[LAK on r2SCAN geometries] Ga2O3 with an amorphous structure, O atom (neighbours Ga at 1.87 Å (which has 4 O), Ga at 1.87 Å (4 O), Ga at 2.10 Å (4 O); 2.22 Å from the defect) at an O vacancy holding one H (charge -1; as H on metal; the missing O was bonded to 3 Ga; nearest metals Ga at 2.0 Å, Ga at 2.0 Å, Ga at 2.6 Å, Ga at 2.7 Å and Ga at 3.0 Å) (remark: such values missed their lab check; a learned potential made the glass; metals trap two of the electrons; the sign means little, as η is near 1): nuclear quadrupole coupling constant C_Q of ¹⁷O = 5.10 MHz, asymmetry ηQ of the quadrupole coupling tensor = 0.99
[r2SCAN molecular dynamics] initially bare Al(111), then modified (added H: 1.2 per nm²), recoil ejection of AlH from the surface, kick along the outward normal to the group AlH as a whole, which has 9 Al-Al and 2 H-Al bonds to the surface and whose Al lies 0.86 Å below the highest atom, 0.83 nm² cell at 0 K (remark: this method missed its lab check on differences between elements' cohesive energies): threshold recoil energy (at which the Al leaves as Al) = 4.51 eV
[r2SCAN] amorphous 2:1:2 indium-gallium-zinc oxide, In atom (bonded to 6 O; 3.92 Å from the defect) at an O vacancy (charge 0; the missing O was bonded to 2 In and 2 Ga; nearest metals In at 1.9 Å, Ga at 2.1 Å, Ga at 2.2 Å, In at 2.4 Å and Zn at 2.9 Å) (remark: not checked against measurements; a learned potential made the glass; it may ionize in a larger cell; with the core hole its sign may differ): In 1s binding energy shift in the initial-state approximation, relative to the In mean in the pristine film = 0.24 eV, ΔEB(In 1s, initial state) with respect to the same site in the defect-free cell = 0.24 eV
[DD-r2SCAN] ordered Hf0.5Zr0.5O2 (Pc), O_i, overall spin moment 0 μB when the defect charge is +2, 1 μB when it is +1, metastable arrangement when it is +1 (remark: one charge is never the lowest (negative U)): (2+/1+) defect level above the top of the valence band = 1.70 eV, (2+/1+) defect level below the bottom of the conduction band = 4.63 eV